tetragonal ZrNb₂CN₂ in I4/mmm ((110) plane strained biaxially by +3%) was studied in MACE-MPA-0 (machine-learned potential), where its energy relative to the unstrained structure equals 34.74 meV atom⁻¹ and its average of the two in-plane principal stresses (tension taken as positive) equals 14.71 GPa.
tetragonal Sr₂TiNbO₆ in P4/mmm ((001) plane strained biaxially by -1%) was studied in GGA-PBE, where its energy relative to the unstrained structure equals 3.339 meV atom⁻¹ and its average of the two in-plane principal stresses (tension taken as positive) equals -3.919 GPa.
Within MEAM (force field), tetragonal Mn₂FeNi in P4/mmm ((100) plane strained biaxially by +1%) is found to have an energy relative to the unstrained structure of 1.151 meV atom⁻¹ and an average of the two in-plane principal stresses (tension taken as positive) of 1.502 GPa.
HfSiO4 in Cmmm (+2.4% biaxial strain in the (001) plane, other dimensions held) was studied in GGA-PBE, where its energy relative to the unstrained structure equals 17.97 meV atom⁻¹ and its average of the two in-plane principal stresses (tension taken as positive) equals 11.03 GPa.
tetragonal BaSrHf₂O₆ in I4̄2m ((110) plane strained biaxially by +1%) was studied in PET-OMAD-S (machine-learned potential), where its energy relative to the unstrained structure equals 3.064 meV atom⁻¹ and its average of the two in-plane principal stresses (tension taken as positive) equals 3.476 GPa.
Within MACE-MPA-0+D3(BJ) (machine-learned potential), monoclinic MgBiSbSe₄ in C2/m (uniaxially strained by +2% along [100], zero transverse strain) is found to have an energy relative to the unstrained structure of 1.947 meV atom⁻¹ and a uniaxial stress σ (positive in tension) of 1.166 GPa.
monoclinic Co₄HfZrSi₄ in C2/m ((100) in-plane biaxial strain of +2%, no out-of-plane cell relaxation) was studied in PET-OMAD-S (machine-learned potential), where its energy relative to the unstrained structure equals 13.26 meV atom⁻¹ and its average of the two in-plane principal stresses (tension taken as positive) equals 7.760 GPa.
orthorhombic TaPt₃ in Pmmn ((001) plane strained biaxially by -2%) was studied in EAM (force field), where its energy relative to the unstrained structure equals 7.435 meV atom⁻¹ and its average of the two in-plane principal stresses (tension taken as positive) equals -3.651 GPa.
tetragonal PtGe₃Se₃Te in P4/mmm (ε_[110] = +2%, uniaxial) was studied in r²SCAN, where its energy relative to the unstrained structure equals 1.962 meV atom⁻¹ and its uniaxial stress σ (positive in tension) equals 1.525 GPa.
Within MACE-MPA-0 (machine-learned potential), monoclinic Ni₃Sn₂Sb₂ in C2/m (ε_[001] = -1.5%, uniaxial) is found to have an energy relative to the unstrained structure of 1.197 meV atom⁻¹ and a uniaxial stress σ (positive in tension) of -1.386 GPa.
BiSb in R3m (+4.5% uniaxial strain along [0001]) was studied in SCAN, where its energy relative to the unstrained structure equals 6.539 meV atom⁻¹ and its uniaxial stress σ (positive in tension) equals 1.396 GPa.
Within GGA-PBEsol, α-lithium aluminate in R3̄m ((0001) plane strained biaxially by +1.2%) is found to have an energy relative to the unstrained structure of 3.173 meV atom⁻¹ and an average of the two in-plane principal stresses (tension taken as positive) of 5.646 GPa.
Within PET-OMat-S (machine-learned potential), monoclinic Sc₅Al₂N₇ in C2/m ((001) plane strained biaxially by -0.5%) is found to have an energy relative to the unstrained structure of 0.766 meV atom⁻¹ and an average of the two in-plane principal stresses (tension taken as positive) of -2.287 GPa.
Within GGA-PBE, orthorhombic SnPb₃Se₄ in Cmmm ((001) plane strained biaxially by -0.75%) is found to have an energy relative to the unstrained structure of 0.965 meV atom⁻¹ and an average of the two in-plane principal stresses (tension taken as positive) of -0.654 GPa.
Within GGA-PBEsol, monoclinic W₃GeSi₅ in Cm (ε_[010] = +3%, uniaxial) is found to have an energy relative to the unstrained structure of 16.16 meV atom⁻¹ and a uniaxial stress σ (positive in tension) of 12.34 GPa.
Within GFN1-xTB (tight binding), CuPt-ordered In2PAs in R3m (+1% uniaxial strain along [0001]) is found to have an energy relative to the unstrained structure of 0.598 meV atom⁻¹ and a uniaxial stress σ (positive in tension) of 0.706 GPa.
rhombohedral Mg₂CdZn₅O₈ in R3m ((0001) plane strained biaxially by +0.75%) was studied in GGA-PBE, where its energy relative to the unstrained structure equals 0.594 meV atom⁻¹ and its average of the two in-plane principal stresses (tension taken as positive) equals 1.554 GPa.
Within PET-OMAD-S+D3(BJ) (machine-learned potential), monoclinic Hf₃TiS₈ in P2/m ((001) plane strained biaxially by -0.75%) is found to have an energy relative to the unstrained structure of 1.128 meV atom⁻¹ and an average of the two in-plane principal stresses (tension taken as positive) of -1.249 GPa.
dolomite CaMgC₂O₆ in R3̄ ((0001) plane strained biaxially by -3.6%) was studied in GGA-PBEsol, where its energy relative to the unstrained structure equals 19.29 meV atom⁻¹ and its average of the two in-plane principal stresses (tension taken as positive) equals -7.958 GPa.
Within GGA-PBEsol, trigonal InGaSb₂ in P3m1 (ε_[112̄0] = -2.4%, uniaxial) is found to have an energy relative to the unstrained structure of 4.056 meV atom⁻¹ and a uniaxial stress σ (positive in tension) of -1.661 GPa.
orthorhombic GeMoO₅ in Pmn2₁ (uniaxially strained by +3% along [010], zero transverse strain) was studied in PET-OMat-S (machine-learned potential), where its energy relative to the unstrained structure equals 11.34 meV atom⁻¹ and its uniaxial stress σ (positive in tension) equals 8.993 GPa.
YScO3 in P63/mmc (-1.2% biaxial strain in the (10-10) plane) was studied in PET-MAD-S 1.6 (machine-learned potential), where its energy relative to the unstrained structure equals 3.141 meV atom⁻¹ and its average of the two in-plane principal stresses (tension taken as positive) equals -3.099 GPa.
Within rVV10, monoclinic WMoO₆ in Pm (ε_[010] = +1.2%, uniaxial) is found to have an energy relative to the unstrained structure of 1.382 meV atom⁻¹ and a uniaxial stress σ (positive in tension) of 2.848 GPa.
Within PET-MAD-S 1.6 (machine-learned potential), monoclinic Ti₃Cr₃S in Cm ((010) plane strained biaxially by +2.4%) is found to have an energy relative to the unstrained structure of 10.42 meV atom⁻¹ and an average of the two in-plane principal stresses (tension taken as positive) of 4.861 GPa.
Within GFN1-xTB (tight binding), orthorhombic Ga₃AlN₄ in Pmc2₁ (ε_[100] = +3%, uniaxial) is found to have an energy relative to the unstrained structure of 5.021 meV atom⁻¹ and a uniaxial stress σ (positive in tension) of 4.158 GPa.
Within PET-OMat-S (machine-learned potential), tetragonal ThCu₂Sn₂ in P4/nmm ((001) plane strained biaxially by -2%) is found to have an energy relative to the unstrained structure of 4.553 meV atom⁻¹ and an average of the two in-plane principal stresses (tension taken as positive) of -1.839 GPa.
tetragonal GeSi₁₁ in P4̄m2 ((001) plane strained biaxially by +2.4%) was studied in GGA-PBE, where its energy relative to the unstrained structure equals 11.60 meV atom⁻¹ and its average of the two in-plane principal stresses (tension taken as positive) equals 3.657 GPa.
Within PET-OMat-S (machine-learned potential), Mn5Si3 in P63/mcm (-1.5% biaxial strain in the (0001) plane) is found to have an energy relative to the unstrained structure of 5.057 meV atom⁻¹ and an average of the two in-plane principal stresses (tension taken as positive) of -4.669 GPa.
rhombohedral In₃Ga₂P₂As₃ in R3m ((0001) plane strained biaxially by -0.5%) was studied in GGA-PBEsol, where its energy relative to the unstrained structure equals 0.487 meV atom⁻¹ and its average of the two in-plane principal stresses (tension taken as positive) equals -0.651 GPa.
monoclinic Sb₄Se₃Te₃ in Pm (ε_[100] = -1%, uniaxial) was studied in LDA, where its energy relative to the unstrained structure equals 0.289 meV atom⁻¹ and its uniaxial stress σ (positive in tension) equals -0.328 GPa.
trigonal Mg₂ZnO₃ in P3̄m1 (ε_[0001] = -2.4%, uniaxial) was studied in SevenNet-l3i5+D3(BJ) (machine-learned potential), where its energy relative to the unstrained structure equals 4.215 meV atom⁻¹ and its uniaxial stress σ (positive in tension) equals -5.869 GPa.
Within GGA-PBEsol, rhombohedral CdIn₄As₄S in R3m ((101̄0) plane strained biaxially by +1.5%) is found to have an energy relative to the unstrained structure of 3.489 meV atom⁻¹ and an average of the two in-plane principal stresses (tension taken as positive) of 1.407 GPa.